First-principles data

ωB97X-D3(BJ) predicts that the transition state of the gas-phase reaction SiCl(CH3)3 + SiF(OH)(OSiH3)2 → Si(CH3)3(OSiF(OSiH3)2) + HCl (singlet path; second reactant: a molecular model of a silanol beside a fluoride; surface modeled: silica) has a Si-Cl distance (breaking bond) of 2.37 Å, a MBO(Si–Cl) for the breaking bond of 0.71, a H-O distance (breaking bond) of 0.99 Å, a MBO(H–O) for the breaking bond of 0.80, a forming Si–O bond length of 2.05 Å and a Mayer bond order of the developing silicon–oxygen bond of 0.47.

LAK on r2SCAN geometries gives the 96 O atoms in amorphous InGaZnO4 (cooled at 3 K/ps) (defect-free, quenched sample 3) (remark: such values missed their lab check; a learned potential made the glass) a mean absolute ¹⁷O quadrupolar coupling constant C_Q over all sites of 3.43 MHz, a mean absolute ¹⁷O C_Q of the 44 OM3 sites (M = metal) of 4.31 MHz and a mean absolute ¹⁷O C_Q of the 52 OM4 sites (M = metal) of 2.68 MHz.

scalar-relativistic MP2 gives a single gas-phase pair of neutral Be and P atoms (lowest electronic state found, relative to the separated-atom limit) (remark: not checked against measurements) a pair potential V(r) at r = 0.07 Å of 7857.3 eV, a pair potential V(r) at r = 0.1 Å of 4682.2 eV, a pair potential V(r) at r = 0.125 Å of 3294.6 eV, a pair potential V(r) at r = 0.15 Å of 2436.3 eV, a pair potential V(r) at r = 0.2 Å of 1485.5 eV and a pair potential V(r) at r = 0.25 Å of 998.3 eV.

HSE06 on r2SCAN geometries gives an O atom (bonded to 2 Ga and 1 Zn; 3.84 Å from the defect) at an O vacancy holding two H (charge 0; as two H on metals; the missing O was bonded to 2 Ga and 1 Zn; nearest metals Ga at 1.8 Å, Zn at 1.9 Å, Ga at 2.2 Å, Zn at 3.2 Å and Ga at 3.2 Å) in a-Ga-Zn-O (cation ratio Ga:Zn = 1:1) (remark: such values missed their lab check; a learned potential made the glass; the sign means little, as η is near 1) an oxygen-17 quadrupolar coupling C_Q of -3.60 MHz.